HSE06+D3 run on Sb2S2Te, sheet finished: E_vac − E_CBM = 4.68 eV
HISS run on In4SeS in R3m, no. 160, SL with (m, n) = (1, 1) finished: calculated band gap Eg = 0.00 eV